First-principles data

Compound & Space group & Method & Remark & Mixing enthalpy with respect to R3m InGaMgO$_{4}$ and R3m InGaCdO$_{4}$ [meV per atom] \\
\hline
monoclinic In$_{2}$Ga$_{2}$MgCdO$_{8}$ & Pm, monoclinic & SCAN & doubtful: it includes the strain energy of another functional's geometry & 6.105 \\